DFT results

Task: estimate the HSE06 result for Ga interstitial near the amorphous Al2O3/amorphous InGaZn4O7 interface (4.7 Å into the amorphous Al2O3 from interface 1, bonded to 5 O at charge +3, bonded to 1 Al + 2 O at charge +1) (remark: one site in one model; one charge is only metastable; not converged with the cell's size; this method missed its lab check; includes rebonding).
Answer: vertical transition level relative to the a-InGaZn4O7 valence band maximum, q = +2 → +3 0.28 eV, energy gained by relaxing the defect in charge state +3 from the geometry of charge state +2 3.29 eV and total mass-weighted displacement, +3/+2 21.5 amu^½ Å